Calculated properties

We ran r2SCAN on ordered HgSn0.5Ge0.5P2 (I-4) and found that its magnetic moment is 0.0 μB per atom.